Calculated properties

compound; space group; system; theory; remark; DOS within ~0.4 eV of E_F [states/eV per atom]
Al2PtTi; P4/mmm; -; r²SCAN; doubtful: the average over energy may be far from the value at the Fermi level itself, and can even change the other way; 0.404
YIn7; Fm-3m; neutral In-on-Y antisite, 32-atom cell; r²SCAN; -; 0.470